Calculated properties

According to DFT (r2SCAN), Ti_In in wurtzite indium(III) nitride (P6₃mc) (charge state +1) has an on-site spring constant k_min of titanium in the most compliant direction of 22.2 eV/Å², a Ti self-force constant in the principal direction of intermediate stiffness of 23.0 eV/Å² and a largest eigenvalue of the on-site force-constant matrix of Ti of 23.0 eV/Å².